Calculated properties

Q: What does r2SCAN meta-GGA give for the (10-1) Sc6As5S surface (space group #12)?
A: The r2SCAN-calculated energy of nondissociative adsorption of H2O is -0.82 eV.

Task: estimate the r2SCAN meta-GGA result for the (110) surface of chalcopyrite MgSnAs2 (space group I-42d).
Answer: r2SCAN-calculated energy of nondissociative adsorption of H2O -1.23 eV

Task: estimate the r2SCAN meta-GGA result for the (001) Ni2Ge surface (space group #129).
Answer: r2SCAN-calculated energy of nondissociative adsorption of H2O -0.53 eV

Task: estimate the r2SCAN meta-GGA result for the (0001) Zr6Pb4C3 surface (space group #166).
Answer: r2SCAN-calculated energy of nondissociative adsorption of H2O -0.09 eV